Fr3HBrCl (C2/m) by PBE0+SOC => energy of mixing from Fr3HCl2 and Fr3HBr2 in the P-3m1 structure 2.654 meV/atom